Computed values

formula  system  functional  remark  result
the reaction SiFI2* → SiFI* + I* on Si-terminated Mo3Si(110)  -  optB88-vdW//rev-vdW-DF2  the same calculation in rev-vdW-DF2 missed its lab check  activation barrier relative to the adsorbed reactant 0.23 eV
SiCl* → Cl* + Si* on the Si-terminated (111) surface of NiSi2  -  r²SCAN+rVV10//rev-vdW-DF2  the same calculation in rev-vdW-DF2 missed its lab check; the barrier may be too low, as DFT didn't follow the whole path  activation barrier relative to the adsorbed reactant 0.38 eV
CH3C(C)CH* → CH3C(C)C* + H* on Ir(111)  -  r²SCAN+rVV10//rev-vdW-DF2  the same calculation in rev-vdW-DF2 missed its lab check  activation barrier relative to the adsorbed reactant 0.83 eV
Al(CH3CH(CH2)CH3)F2(ad) dissociation to AlF2(ad) + CH3CH(CH2)CH3(ad) over RuAl(100) (Al termination)  -  r²SCAN+rVV10//rev-vdW-DF2  the same calculation in rev-vdW-DF2 missed its lab check  activation barrier relative to the adsorbed reactant 1.71 eV; transition-state level on the energy profile, with the gas-phase reactant as zero -1.16 eV
the reaction CH2NH* → CH2* + NH* on Ru(10-11)  -  RPBE//rev-vdW-DF2  -  activation barrier relative to the adsorbed reactant 1.17 eV; transition-state level on the energy profile, with the gas-phase reactant as zero -0.29 eV
Zn(acac)* → Zn* + acac* on the Cu(111) surface  acac: acetylacetonate  RPBE//rev-vdW-DF2  -  activation barrier relative to the adsorbed reactant 1.46 eV
Ir(CH2CHCH2)3* → Ir(CH2CHCH2)2* + CH2CHCH2* on Si-terminated IrSi(011) (lattice parameters b < a < c)  -  optB88-vdW//rev-vdW-DF2  the same calculation in rev-vdW-DF2 missed its lab check; the barrier may be far too high, as the path may not begin at the reactant's lowest pose; DFT didn't follow the whole path  activation barrier relative to the adsorbed reactant 0.81 eV; transition-state level on the energy profile, with the gas-phase reactant as zero -1.59 eV
Ti(CH3)Cl3* → TiCl3* + CH3* on the Si-terminated C49-TiSi2(021) surface (a < c < b)  -  r²SCAN+rVV10//rev-vdW-DF2  the same calculation in rev-vdW-DF2 missed its lab check; DFT didn't follow the whole path  activation barrier relative to the adsorbed reactant 0.43 eV; transition-state level on the energy profile, with the gas-phase reactant as zero -0.04 eV
the reaction SiClN(CH3)2* → SiN(CH3)2* + Cl* on Si-terminated TiSi(210) (axes b < c < a)  -  r²SCAN+rVV10//rev-vdW-DF2  the same calculation in rev-vdW-DF2 missed its lab check  activation barrier relative to the adsorbed reactant 0.25 eV
surface decomposition of CH3NH2* to CH3NH* + H* on the Si termination of tetragonal-phase WSi2(112)  -  RPBE//rev-vdW-DF2  -  activation barrier relative to the adsorbed reactant 0.98 eV; transition-state level on the energy profile, with the gas-phase reactant as zero 0.23 eV
the reaction CH3CHCH* → CH3CCH* + H* on Al/Sc-terminated Al3Sc(111)  -  optB88-vdW//rev-vdW-DF2  the same calculation in rev-vdW-DF2 missed its lab check  activation barrier relative to the adsorbed reactant 0.46 eV
reaction Ni(tmeda)* → Ni(CH3N(CH3)CH2CHN(CH3)CH3)* + H* on Ni(111)  tmeda: tetramethylethylenediamine  rev-vdW-DF2  this method missed its lab check; the barrier may be too low, as DFT didn't follow the whole path  activation barrier relative to the adsorbed reactant 1.49 eV
loss of one Cl atom from adsorbed Al(CH3)2Cl to the Al/Ir-terminated IrAl(110) surface, leaving Al(CH3)2* and Cl*  -  rev-vdW-DF2  this method missed its lab check  activation barrier relative to the adsorbed reactant 0.51 eV; transition-state level on the energy profile, with the gas-phase reactant as zero -1.41 eV
the reaction Al(CH3CH(CH2)CH3)2F* → Al(CH3CH(CH2)CH3)2* + F* on Al-terminated Al3Ta(110)  -  optB88-vdW//rev-vdW-DF2  the same calculation in rev-vdW-DF2 missed its lab check; the top lies below the separated reactants or products  activation barrier relative to the adsorbed reactant 0.63 eV; transition-state level on the energy profile, with the gas-phase reactant as zero -1.34 eV
the reaction MoOI4* → MoOI3* + I* on Mo(321)  -  rev-vdW-DF2  this method missed its lab check  activation barrier relative to the adsorbed reactant 0.46 eV; transition-state level on the energy profile, with the gas-phase reactant as zero -8.02 eV
NH2N* → NHN* + H* on W(110)  -  optB88-vdW//rev-vdW-DF2  the same calculation in rev-vdW-DF2 missed its lab check  activation barrier relative to the adsorbed reactant 1.17 eV
the reaction cyclo[C(CH3)(SiI2)CHCHCHCH]* → cyclo[C(CH3)(SiI)CHCHCHCH]* + I* on Si-terminated PtSi(011) (axes b < a < c)  -  rev-vdW-DF2  this method missed its lab check; the saddle has no imaginary mode on a rigid slab  activation barrier relative to the adsorbed reactant 0.59 eV
loss of one Cl atom from adsorbed AlCl2 to the Al/Ni-terminated NiAl(110) surface, leaving AlCl* and Cl*  -  optB88-vdW//rev-vdW-DF2  the same calculation in rev-vdW-DF2 missed its lab check; the saddle has no imaginary mode on a rigid slab  activation barrier relative to the adsorbed reactant 0.48 eV
the reaction CH2NC* → CH2* + CN* on Ni-terminated δ-Ni2Si(100) (axes b < a < c)  -  optB88-vdW//rev-vdW-DF2  the same calculation in rev-vdW-DF2 missed its lab check  activation barrier relative to the adsorbed reactant 0.79 eV
the reaction Rh(Me-amd)(CO)* → Rh(CO)* + Me-amd* on Si-terminated MnP-type RhSi(011) (axes b < a < c)  Me-amd: N,N'-dimethylacetamidinate  optB88-vdW//rev-vdW-DF2  the same calculation in rev-vdW-DF2 missed its lab check  activation barrier relative to the adsorbed reactant 0.42 eV
elementary step H2* → 2 H* on CoSi2(110) with mixed Co/Si termination  -  r²SCAN+rVV10//rev-vdW-DF2  the same calculation in rev-vdW-DF2 missed its lab check  activation barrier relative to the adsorbed reactant 0.20 eV; transition-state level on the energy profile, with the gas-phase reactant as zero -0.33 eV
SiH2SiH2* → 2 SiH2* on Ni/Si-terminated NiSi(111)  -  optB88-vdW//rev-vdW-DF2  the same calculation in rev-vdW-DF2 missed its lab check  activation barrier relative to the adsorbed reactant 0.23 eV
Al(N(CH3)3)_ads → Al_ads + N(CH3)3_ads on Al3Ti(110) (Al termination)  -  r²SCAN+rVV10//rev-vdW-DF2  the same calculation in rev-vdW-DF2 missed its lab check  activation barrier relative to the adsorbed reactant 0.73 eV
the reaction CH3NCH2* → CH3NCH* + H* on Mo/Si-terminated tetragonal MoSi2(110)  -  optB88-vdW//rev-vdW-DF2  the same calculation in rev-vdW-DF2 missed its lab check  activation barrier relative to the adsorbed reactant 0.60 eV; transition-state level on the energy profile, with the gas-phase reactant as zero -1.48 eV